Simulation summary

When the (1 0 0) face of tetragonal RbK₂PtO₄ (space group I4̄m2) (15.8 Å thick) is calculated with r2SCAN, the mean distance to the nearest neighbour is 2.191 Å, the distance between the film's outermost nuclei is 14.85 Å and the shortest distance between two atoms is 1.837 Å.